Simulation summary

FeAlTeO6 [P-31c] / r²SCAN+U / EFG tensor eigenvalue V$_{zz}$ for Fe -0.90 ×10²¹ V/m² / (V$_{xx}$ − V$_{yy}$)/V$_{zz}$ at the Fe site 0.00 / EFG tensor eigenvalue V$_{zz}$ for Al 0.58 ×10²¹ V/m² / (V$_{xx}$ − V$_{yy}$)/V$_{zz}$ at the Al site 0.00 / magnitude of the Al quadrupole coupling constant 2.07 MHz / position of the highest-frequency peak in the aluminum NQR spectrum 0.622 MHz